HSE06 + spin-orbit coupling gives electrons in alpha-Y2Si2O7 in P-1 a Seebeck coefficient (1e+18 cm⁻³ doping, 900 K) of -575 μV K⁻¹, a Seebeck coefficient (1e+19 cm⁻³ doping, 900 K) of -378 μV K⁻¹, a Seebeck coefficient (1e+20 cm⁻³ doping, 900 K) of -190 μV K⁻¹ and a Seebeck coefficient (1e+21 cm⁻³ doping, 900 K) of -52 μV K⁻¹. r2SCAN + spin-orbit coupling predicts that electrons in cryolite-type trisodium hexahydroaluminate has a Seebeck coefficient (1e+18 cm⁻³ doping, 900 K) of -537 μV K⁻¹, a Seebeck coefficient (1e+19 cm⁻³ doping, 900 K) of -341 μV K⁻¹ and a Seebeck coefficient (1e+20 cm⁻³ doping, 900 K) of -163 μV K⁻¹.